First-principles data

At the GGA-PBEsol level, Fe2PtNi9 [Cmmm] (under uniaxial strain of +0.8% in the [100] direction) shows a lattice parameter a of 5.044 angstrom, a b-axis lattice constant of 15.00 angstrom, a length of lattice vector c of 3.489 angstrom, a crystal density of 10.50 g/cc, a mean nearest-neighbor separation of 2.450 angstrom and a distance from platinum to the closest atom in its first coordination shell of 2.522 angstrom.
According to GGA-PBE, Sr3Co11B4 [P6/mmm] has a lattice parameter a of 5.265 angstrom and a length of lattice vector c of 9.470 angstrom.